ωB97M-V//ωB97X-D3(BJ) gives the gas-phase dissociative ionization e⁻ + RuCl → Ru⁺ + Cl + 2 e⁻ (remark: not checked against measurements; an atom's spin-orbit lowering may be too small) a thermochemical threshold E<sub>th</sub>(0 K) of 10.82 eV. PBE0-D4//rev-vdW-DF2 predicts that solid Ga(CH2tBu)(acac)(Me) (CH2tBu has SMILES CC(C)(C)[CH2-]) (hypothetical molecular crystal isostructural with its indium counterpart, space group P21/c, 4 formula units per primitive cell) (remark: the same calculation in rev-vdW-DF2 missed its lab check on differences between like compounds) has a static sublimation energy without vibrational contributions of 82.2 kJ/mol, a latent heat of sublimation at 298 K, estimated by subtracting 2RT from the static energy of 77.3 kJ/mol and a change in D4 dispersion energy on sublimation (static, gas minus crystal) of 94.7 kJ/mol. rev-vdW-DF2//PBE0-D3(BJ) predicts that the gas-phase reaction Al(CH2CHCH2)Cl2 → AlCl2 + CH2CHCH2 (remark: not checked against measurements) has a reaction enthalpy at 298 K of 251.2 kJ/mol. r2SCAN+rVV10 gives the reaction HfCp2Me2 → Hf(C5H5)Me2* + C5H5* (HfCp2Me2 = bis(cyclopentadienyl)dimethylhafnium) on clean C54-TiSi<sub>2</sub>(001) surface (lateral cell area: 1.57 nm²) (remark: this method missed its lab check on barriers; other bonds change too; the saddle may be that of another motion; the slab has a lower form) a saddle-point energy relative to the isolated reactants of -1.11 eV.